crystal & space group & case & method & remark & result \\
\hline
(010)-oriented monoclinic Zr2TiN2 surface & C2/m, monoclinic & 4.6 Å slab & HISS & - & density of states within about 0.2 eV of the Fermi level 0.357 states/eV per atom \\
hexagonal Y3AuZn2Ga3 & P-62m, hexagonal & - & MACE-MPA-0 (machine-learned potential) & - & bulk modulus 80 GPa \\
Mg3SnSe4 & I-42m & (100) surface, 15.4 Å film & MS0 & doubtful: it includes the strain energy of another functional's geometry & surface energy 0.85 J/m2 \\
orthorhombic Pd5Al3 & Pbam, orthorhombic & Ga(Al) (8-fold site), 1/12 substitution & r2SCAN+SOC & doubtful: it includes the strain energy of another functional's geometry & substitution energy 0.59 eV \\
VPt3Zn2 & - & (110)-oriented film, thickness ≈ 8 Å, indexed as {110} in the underlying tetragonal cell, Ni substituted for the outermost Pt & GGA-PBEsol & - & density of states within about 0.2 eV of the Fermi level 0.789 states/eV per atom; spin polarisation near the Fermi level 8.13 %; largest spin moment on one atom 1.221 μB \\
WAlO4 & Cmmm & Sb substituting for W, 1 in 4 & vdW-DF-cx & - & substitution energy 3.36 eV \\
triclinic Mg5Ga4Al4 & P-1, triclinic & neutral V(Mg) (4-fold site), 26-atom simulation cell & GGA-PBEsol & - & density of states within about 0.4 eV of the Fermi level 0.437 states/eV per atom \\
tetragonal CoNi5Cu4 & P4/mmm, tetragonal & - & GGA-PBEsol & - & lattice constant a 2.468 Å; lattice constant c 17.57 Å \\
monoclinic V2RuIrRh8 & C2/m, monoclinic & - & rev-vdW-DF2 & doubtful: it includes the strain energy of another functional's geometry & formation energy -0.26 eV/atom \\
tetragonal TaNb14Sn & P4/mmm, tetragonal & neutral V(Nb) (site 4 of 5), 32-atom simulation cell & TM & - & density of states within about 0.4 eV of the Fermi level 1.094 states/eV per atom \\
TiNb2Mo & Fm-3m & (110) surface, 6.8 Å film & GGA-PBEsol & - & calculated band gap 0.00 eV \\
cubic Y6In2CO & Fm-3m, cubic & neutral V(Y), 30-atom host supercell, chemical potentials taken from the elemental phases & vdW-DF2 & doubtful: it includes the strain energy of another functional's geometry & formation energy 1.31 eV \\
CuAgZnSiS4 & Pc & - & r²SCAN & - & formation energy -0.64 eV/atom \\
Ga4TeSeS2 & Pm & - & HISS & - & mean electron effective mass 0.35 m_e \\
TiTaMn & - & (110)-oriented film, thickness ≈ 11 Å, Hf substituted for the outermost Mn & r²SCAN & - & work function 4.07 eV \\
Ti5Ru6Al & Immm & neutral C interstitial, 24-atom cell, from the pure elements & r2SCAN+SOC & doubtful: it includes the strain energy of another functional's geometry & formation energy 1.92 eV \\
monoclinic Sc5HfN6 & C2/m, monoclinic & Mo(Sc) (site 1 of 3), 1/15 substitution & PET-OMat-S (machine-learned potential) & - & substitution energy 3.16 eV \\
cubic YMn3Ga4O12 & Im-3, cubic & - & GGA-PBEsol & not the ground state & formation energy -2.01 eV/atom \\
MgZnS2 & Pnma & (001) surface, 13.7 Å film & GGA-PBEsol & - & surface energy 0.54 J/m2 \\
(010)-oriented orthorhombic Sr2PdO4 surface & Pbam, orthorhombic & 14.6 Å slab & HSE & - & mean distance to the nearest neighbour 2.129 Å; distance between the film's outermost nuclei 13.49 Å; shortest distance between two atoms 1.998 Å \\
orthorhombic Mo2Pd10Cu3Ag & Amm2, orthorhombic & - & MACE-MPA-0 (machine-learned potential) & - & bulk modulus 164 GPa \\
(0001)-oriented hexagonal TiRh3 surface & P6_3/mmc, hexagonal & 10.8 Å slab & r²SCAN & - & density of states within about 0.2 eV of the Fermi level 0.882 states/eV per atom \\
TiCr2Mn & F-43m & - & r²SCAN & - & density of states within about 0.4 eV of the Fermi level 0.732 states/eV per atom \\
SiO2 & P6322 & Nb substituting for Si, 1 in 12 & GGA-PBEsol & doubtful: the cell's symmetry or starting geometry may have kept it from a lower structure & substitution energy 2.76 eV \\